Simulation summary

When DyIBr (P21/m) is calculated with rVV10, the ⟨dNN⟩ (Dy site, 6-fold coordination) is 3.064 angstrom.